## In$_2$GaBi$_3$ in I-4m2
PET-OMat-S (machine-learned potential) results
remark: without LO-TO splitting
highest Γ-point phonon frequency: 161 cm^-1

## GaAl$_2$PAs$_2$ in I-4m2
PBEsol+D3 results
hole effective mass m$_h$* harmonically averaged over directions: 0.227 m_e